First-principles data

At the r2SCAN with HSE06 band edges level, sulfur replacing fluorine in CsSi(P₂O₇)F (space group P2₁) (defect formation energy minimized over growth conditions) (remark: further charges may be stable) shows a formation energy with Fermi level in mid gap of 2.37 eV.